Calculations on Sc4SiGeS2 (I-4m2, #119) (at the lattice parameters of Y4SiGeS2) with HSEsol yield a calculated E_gap of 0.00 eV.

With HSE06, we obtain for Mg3Cd2HgS6 (P3m1) a calculated E_gap of 2.07 eV.

With r2SCAN, we obtain for CdK2SiS3Te (Cm, #8) (at the lattice parameters of Ag2CdSiS3Te) (remark: without LO-TO splitting) a highest-frequency Γ mode without LO–TO splitting of 591 cm⁻¹.

Calculations on Al6VHf (P4/mmm, #123) with PBEsol yield a cell volume per atom of 15.7 A^3/atom.

Calculations on NiCoGe2Si2 (R-3m, #166) with SevenNet-0 (machine-learned potential) yield an elastic tensor component C44 of 19.25 GPa, a Poisson's ratio (Hill) of 0.427, a longitudinal sound velocity vl (polycrystalline) of 5.075 km/s, a polycrystalline transverse sound velocity of 1.813 km/s and a θD from the mean sound velocity of 253.3 K.

Calculations on TiBa2GeO6 (Fm-3m, #225) with LDA yield a GH of 124.0 GPa, a Young's modulus (Voigt–Reuss–Hill average) of 306.9 GPa, an elastic tensor component C11 of 329.6 GPa, an elastic tensor component C12 of 127.7 GPa and an elastic tensor component C44 of 142.2 GPa.

Calculations on Ba4AsSe2I (P2/m, #10) with LDA yield a calculated Eg (direct) of 0.251 eV.

Calculations on ZnCd3S4 (P-43m, #215) (P = 1.5 GPa) with PBEsol yield a lowest Γ-point phonon frequency excluding acoustic modes (imaginary reported as negative) of 51.61 cm⁻¹, a Tr(κL)/3 at 300 K of 9.135 W/m-K and a mean κ_lat of the monoisotopic crystal at T = 300 K of 9.546 W/m-K.